DFT-LDA gives a neutral P vacancy (site 1 of 5) in In3Ga5P5As3 in Pmm2 (32-atom cell) (remark: doubtful) a net spin magnetic moment per cell of 0.273 Bohr magnetons and a largest local spin magnetic moment μ$_{spin}$ of 0.043 Bohr magnetons.
PBEsol+U predicts that Ru$_{Ti}$ in tetragonal TiPbO$_{3}$ in P4mm (on 1 of 8 sublattice sites) has a net spin magnetic moment per cell of 2 Bohr magnetons and a largest local spin magnetic moment μ$_{spin}$ of 1.245 Bohr magnetons.
r2SCAN meta-GGA gives Ge$_{P}$ (site 2 of 2) in trigonal AlGa$_{5}$P$_{2}$As$_{4}$ in P3m1 (on 1 of 8 sublattice sites) (remark: doubtful: the moment doesn't fit the electron count, so bands are partly filled on this k-mesh) a net spin magnetic moment per cell of 0.556 Bohr magnetons and a largest local spin magnetic moment μ$_{spin}$ of 0.084 Bohr magnetons.
DD-r²SCANH predicts that Al$_{Sb}^{×}$ in orthorhombic Al$_{4}$PAsSb$_{2}$ in Amm2 (48 atoms per supercell) has a net spin magnetic moment per cell of 2 Bohr magnetons and a largest local spin magnetic moment μ$_{spin}$ of 0.318 Bohr magnetons.
vdW-DF2 predicts that Ta$_{Zr}$ in rhombohedral Ni$_{9}$ZrMg$_{2}$ in R$\bar{3}$m (on 1 of 4 sublattice sites) (remark: doubtful) has a net spin magnetic moment per cell of 0.055 Bohr magnetons and a largest local spin magnetic moment μ$_{spin}$ of 0.002 Bohr magnetons.
r2SCAN meta-GGA gives Mn$_{Ru}$ in rhombohedral RuCa$_{3}$NaO$_{6}$ in R$\bar{3}$c (on 1 of 4 sublattice sites) (remark: not the ground state) a net spin magnetic moment per cell of 11 Bohr magnetons and a largest local spin magnetic moment μ$_{spin}$ of 2.613 Bohr magnetons.
r2SCAN meta-GGA gives Co$_{Cu}$ in wurtzite-stannite HgCu$_{2}$SiSe$_{4}$ (on 1 of 8 sublattice sites) a net spin magnetic moment per cell of 2.074 Bohr magnetons and a largest local spin magnetic moment μ$_{spin}$ of 1.897 Bohr magnetons.
HSE06 hybrid DFT predicts that C substituting for N in Mg4VN4 in P-43m (25% C) has a net spin magnetic moment per cell of 0.000 Bohr magnetons and a largest local spin magnetic moment μ$_{spin}$ of 0.000 Bohr magnetons.
optB88-vdW gives Fe$_{Mn}$ in monoclinic MnCs$_{2}$Cl$_{4}$ in C2/m (on 1 of 4 sublattice sites) a net spin magnetic moment per cell of 1 Bohr magnetons and a largest local spin magnetic moment μ$_{spin}$ of 4.469 Bohr magnetons.
r2SCAN meta-GGA gives a neutral Sr vacancy (next to 6 Ba and 6 Sr) in Ba2Sr7 in P-31m (27-atom cell) (remark: doubtful: the moment doesn't fit the electron count, so bands are partly filled on this k-mesh) a net spin magnetic moment per cell of 9 Bohr magnetons and a largest local spin magnetic moment μ$_{spin}$ of 0.391 Bohr magnetons.
DFT (PBEsol) gives a neutral Ga-on-As antisite (site 1 of 4) in GaAl7P4As4 in P1 (32-atom cell) (remark: doubtful) a net spin magnetic moment per cell of 0.500 Bohr magnetons and a largest local spin magnetic moment μ$_{spin}$ of 0.071 Bohr magnetons.
DFT (PBEsol) gives Cl$_{O}$ (site 1 of 3) in B-V$_{2}$O$_{5}$ (10% Cl doping) a net spin magnetic moment per cell of 1 Bohr magnetons and a largest local spin magnetic moment μ$_{spin}$ of 0.361 Bohr magnetons.
r2SCAN meta-GGA predicts that Mo substituting for Ca in Ca2SnO4 in Pbam (1 in 8) (remark: doubtful: the moment doesn't fit the electron count, so bands are partly filled on this k-mesh) has a net spin magnetic moment per cell of 2.768 Bohr magnetons and a largest local spin magnetic moment μ$_{spin}$ of 1.849 Bohr magnetons.
r²SCAN+D3(BJ)-ATM gives Ti$_{i}^{×}$ in cubic TiZrBa$_{2}$O$_{6}$ in Fm$\bar{3}$m (40 atoms per supercell) (remark: doubtful: the moment doesn't fit the electron count, so bands are partly filled on this k-mesh) a net spin magnetic moment per cell of 3.116 Bohr magnetons and a largest local spin magnetic moment μ$_{spin}$ of 1.372 Bohr magnetons.
DFT (PBEsol) predicts that Re substituting for Sr (9-fold site) in Ruddlesden–Popper Sr3Ti2O7 in I4/mmm (1 in 12) (remark: doubtful: the moment doesn't fit the electron count, so bands are partly filled on this k-mesh) has a net spin magnetic moment per cell of 1.222 Bohr magnetons and a largest local spin magnetic moment μ$_{spin}$ of 0.529 Bohr magnetons.
r2SCAN meta-GGA predicts that Br substituting for O (6-fold site) in Sr6HfO8 in Fm-3m (12.5% Br) has a net spin magnetic moment per cell of 1 Bohr magnetons and a largest local spin magnetic moment μ$_{spin}$ of 0.022 Bohr magnetons.
r2SCAN meta-GGA gives N$_{O}$ (site 1 of 4) in orthorhombic ZnMg$_{7}$O$_{8}$ in Pmmm (on 1 of 16 sublattice sites) a net spin magnetic moment per cell of 1 Bohr magnetons and a largest local spin magnetic moment μ$_{spin}$ of 0.520 Bohr magnetons.
PBEsol+D3(BJ) predicts that P$_{S}$ (5-fold site) in orthorhombic AlRbS$_{2}$ in Ama2 (on 1 of 16 sublattice sites) has a net spin magnetic moment per cell of 1 Bohr magnetons and a largest local spin magnetic moment μ$_{spin}$ of 0.656 Bohr magnetons.
r2SCAN meta-GGA predicts that Br$_{S}$ (next to 3 Cu and 1 Si) in orthorhombic Cu$_{2}$SiS$_{3}$ in Cmc2$_{1}$ (on 1 of 18 sublattice sites) has a net spin magnetic moment per cell of 1 Bohr magnetons and a largest local spin magnetic moment μ$_{spin}$ of 0.203 Bohr magnetons.
r2SCAN meta-GGA gives H$_{O}$ (4-fold site) in M-NbYO$_{4}$ (on 1 of 16 sublattice sites) a net spin magnetic moment per cell of 1 Bohr magnetons and a largest local spin magnetic moment μ$_{spin}$ of 0.624 Bohr magnetons.
r²SCAN+D3(BJ)-ATM gives Se$_{Cl}$ (1-fold site) in tetragonal Ru$_{2}$K$_{4}$OCl$_{10}$ in I4/mmm (on 1 of 20 sublattice sites) a net spin magnetic moment per cell of 1 Bohr magnetons and a largest local spin magnetic moment μ$_{spin}$ of 0.896 Bohr magnetons.
DFT (PBEsol) gives Bi substituting for S (site 1 of 2) in InPS2Se2 in P1 (1 in 12) a net spin magnetic moment per cell of 1 Bohr magnetons and a largest local spin magnetic moment μ$_{spin}$ of 0.248 Bohr magnetons.
DFT (PBEsol) predicts that V$_{Na}^{×}$ (site 1 of 2) in monoclinic MnNa$_{2}$GeO$_{4}$ in Pc (32 atoms per supercell) has a net spin magnetic moment per cell of 19 Bohr magnetons and a largest local spin magnetic moment μ$_{spin}$ of 3.883 Bohr magnetons.
MS2 predicts that V$_{Li}^{×}$ (12-fold site) in hexagonal Li$_{10}$N$_{3}$Br in P$\bar{6}$m2 (28 atoms per supercell) has a net spin magnetic moment per cell of 1 Bohr magnetons and a largest local spin magnetic moment μ$_{spin}$ of 0.351 Bohr magnetons.